HfZrO4 (space group P-1), P on O's site, an ordered alloy, on the 2i site with 1 Hf + 2 Zr + 1 O neighbours at a mean 2.20 Å by HSE -> closest phosphorus–oxygen distance, charge state +7 1.52 Å, off-centre displacement of the P atom at charge +7 2.15 Å